DFT results

When C_Si in β-Si3N4 in P63/m, hexagonal (uncharged) is calculated with r²SCAN, the on-site IFC of C (softest axis) is 24.1 eV/Å², the intermediate principal on-site spring constant k_mid of carbon is 26.1 eV/Å² and the on-site IFC of C (stiffest axis) is 27.2 eV/Å².
When C_O in alpha-Al2O3 (q = -2) is calculated with HSE, the on-site IFC of C (softest axis) is 16.8 eV/Å², the intermediate principal on-site spring constant k_mid of carbon is 36.4 eV/Å² and the on-site IFC of C (stiffest axis) is 45.6 eV/Å².
We ran HSE on C_O in tetragonal GeO2 (uncharged) and found that its on-site IFC of C (softest axis) is 10.1 eV/Å², its intermediate principal on-site spring constant k_mid of carbon is 22.6 eV/Å² and its on-site IFC of C (stiffest axis) is 35.5 eV/Å².